DFT (r2SCAN) gives MgPdGa (P-6m2) a distance between the nearest palladium and gallium atoms of 2.52 angstrom and a distance between the nearest magnesium and palladium atoms of 2.93 angstrom.
r2SCAN+rVV10 predicts that C9H13FN6O3 (P-1) has a distance between the nearest hydrogen and oxygen atoms of 0.98 angstrom, a distance between the nearest hydrogen and nitrogen atoms of 1.02 angstrom, a distance between the nearest carbon and hydrogen atoms of 1.08 angstrom, a distance between the nearest carbon and oxygen atoms of 1.25 angstrom, a distance between the nearest carbon and nitrogen atoms of 1.32 angstrom and a distance between the nearest carbon and fluorine atoms of 1.34 angstrom.